DFT results

| compound | case | theory | remark | decadic logarithm of the uptake rate ratio r(Cu(111))/r(TiO₂) at 150 °C |
|---|---|---|---|---|
| bare Cu(111) versus amorphous TiO2 with 4.1 OH per nm² | initial uptake of tetrakis(tert-butoxo)hafnium with no inhibitor, precursor at 10 Pa | transition-state theory on optB88-vdW//r²SCAN+rVV10 (no better than guessing on published processes) | r2SCAN+rVV10 missed its lab check on sticking probabilities; first steps on ideal surfaces, not a film's selectivity; one patch of a glass that a learned potential made; this approach missed its lab check on selectivity; uptake on TiO2 may be too high | -0.5 |